Computed values

Li2PbF6 (lithium hexafluoroplumbate) (space group No. 162) was studied in r²SCAN+rVV10 (remark: or more), where its splitting between the lowest and next conduction bands at the conduction band minimum equals 5.00 eV and its minimum energy separation to the next conduction band for states near the CBM equals 5.00 eV.